## Al4NP2As (Pmm2), +0.5% uniaxial strain along [001]
GFN1-xTB (tight binding) results
E_strained − E_unstrained: 0.091 meV per atom
longitudinal stress in uniaxial tension (+) or compression (−): 0.295 GPa

## Cd2Hg3Te5 (R3m), -3% biaxial strain in the (0001) plane
SevenNet-l3i5 (machine-learned potential) results
E_strained − E_unstrained: 13.45 meV per atom
average of the two in-plane principal stresses (tension taken as positive): -2.018 GPa

## Li₂SnO₃ (Cmmm), -1.2% axial strain in the [100] direction
DFT (PBEsol) results
E_strained − E_unstrained: 1.186 meV per atom
longitudinal stress in uniaxial tension (+) or compression (−): -3.086 GPa

## GeSiC (Imm2), +3% strain along [100], no Poisson relaxation
optB88-vdW results
E_strained − E_unstrained: 10.78 meV per atom
longitudinal stress in uniaxial tension (+) or compression (−): 7.627 GPa

## Co₄Ga₃Ge (P4/mmm), +0.5% axial strain in the [110] direction
hybrid DFT (HSE06) results
remark: doubtful
E_strained − E_unstrained: 0.179 meV per atom
longitudinal stress in uniaxial tension (+) or compression (−): 0.924 GPa

## HfV2Rh9 (P-3m1), +0.8% biaxial strain in the (0001) plane
MACE-MPA-0 (machine-learned potential) results
E_strained − E_unstrained: 2.821 meV per atom
average of the two in-plane principal stresses (tension taken as positive): 3.837 GPa

## L12 Fe₃Ga (Pm3̄m), (001) plane strained biaxially by -2%
PET-OMat-S (machine-learned potential) results
E_strained − E_unstrained: 3.790 meV per atom
average of the two in-plane principal stresses (tension taken as positive): -2.885 GPa

## InAlSb₂ (P4̄m2), biaxially strained by +2% in the (001) plane, cell otherwise fixed
PET-OMAD-S (machine-learned potential) results
E_strained − E_unstrained: 8.294 meV per atom
average of the two in-plane principal stresses (tension taken as positive): 1.960 GPa

## gamma-GaSe, +1.6% strain along [112̄0], no Poisson relaxation
rVV10 results
E_strained − E_unstrained: 1.713 meV per atom
longitudinal stress in uniaxial tension (+) or compression (−): 1.314 GPa

## alpha-quartz SiO2 (P3221), +1% uniaxial strain along [0001]
Tersoff (force field) results
E_strained − E_unstrained: 0.293 meV per atom
longitudinal stress in uniaxial tension (+) or compression (−): 0.686 GPa

## TlGaSSe (P63mc), +2.4% biaxial strain in the (0001) plane
SCAN+rVV10 results
E_strained − E_unstrained: 8.761 meV per atom
average of the two in-plane principal stresses (tension taken as positive): 2.289 GPa

## Sr₂TeBr₂ (R3̄m), +1.5% axial strain in the [0001] direction
rev-vdW-DF2 results
E_strained − E_unstrained: 0.382 meV per atom
longitudinal stress in uniaxial tension (+) or compression (−): 0.221 GPa